| Compound | Space group | System | Functional | Remark | Result | measured |
|---|---|---|---|---|---|---|
| Ru2NiGa2 intermetallic | I4mm, #107 | - | DFT (r2SCAN) | - | volume per atom 13.0 Å^3/atom | - |
| Cd5HgS3Te3 | Cm, #8 | -0.8% (001) biaxial strain | DFT (r2SCAN) | - | calculated energy band gap 0.63 eV | - |
| W2Mo5Co | Pmmm | - | DFT (r2SCAN) | - | net magnetization 0.29 μB/atom | - |
| Si3TeO8 | C2, #5 | - | SCAN+rVV10 | - | effective mass of electrons 1.45 m_e | - |
| CsNaInBi intermetallic | R3m, #160 | - | DFT (PBEsol) | - | mh* (harmonic average over directions) 0.357 m_e; Voigt–Reuss–Hill shear modulus 6.20 GPa; E_Hill 16.26 GPa; single-crystal elastic constant C11 26.56 GPa; single-crystal elastic constant C12 16.44 GPa | - |
| CsLiCdSe2 (cesium lithium cadmium selenide) | Cm, #8 | - | PET-MAD-S 1.6 (machine-learned potential) | - | transverse acoustic velocity vT in polycrystalline form 1.683 km/s; Debye temperature ΘD from the average sound velocity 181.0 K | - |
| Hg3S2Se | P-4m2, #115 | P-4m2 chemical order, 22% hetero-pairs | SG4 | - | formation energy per atom -0.14 eV per atom | - |
| 1T-PdSe2 | P-3m1 | +2% uniaxial strain along [1-100] | DFT (r2SCAN) | - | a 3.810 angstrom; unit-cell parameter c 4.979 angstrom; density ρ 7.111 g/cm³; mean distance to the closest neighbouring atom 2.528 angstrom; minimum distance from Se to its nearest neighbors 2.528 angstrom; longest Se–neighbour distance in the first coordination sphere 2.546 angstrom | unstrained PdSe2 (distorted pyrite-type orthorhombic, Pbca): density = 6.77 g/cm³ |
| Mg2Cd3S2Te3 | R3m, #160 | in the unit cell of Mg2Zn3S2Te3 | DFT (r2SCAN) | - | mean distance to the closest neighbouring atom 2.535 angstrom; average nearest-neighbor distance at the 4-coordinate Cd site 2.606 angstrom | - |
| CoPd4Zn intermetallic | P4/mmm, #123 | - | hybrid DFT (HSE06) | doubtful: it includes the strain energy of another functional's geometry | formation energy per atom -0.44 eV per atom | - |
| WCr10 intermetallic | C2/m, #12 | +1% biaxial strain parallel to (010), zero out-of-plane strain | HSEsol | - | calculated energy band gap 0.00 eV | - |
| ScVCu4Ga2 intermetallic | P4/mmm, #123 | - | LDA (VWN) | not the ground state | calculated energy band gap 0.00 eV | - |
| Pt5PdGe3 (platinum palladium germanide) | Amm2, #38 | - | DFT (PBEsol) | - | volume per atom 15.0 Å^3/atom | - |
| Rh2Ni12CuAg intermetallic | Cmmm, #65 | - | DFT (PBEsol) | - | volume per atom 11.3 Å^3/atom | - |
| Ni8Zn intermetallic | I4/mmm, #139 | uniaxially strained by +1% along [110] | DFT (r2SCAN) | - | DOS near EF (about ±0.2 eV) 1.144 states/eV per atom; spin polarization near the Fermi level -70.21 %; largest on-site spin moment 0.617 μ_B | - |
| Zr2InGe | P4/mmm | - | DFT (r2SCAN) | - | volume per atom 20.3 Å^3/atom | - |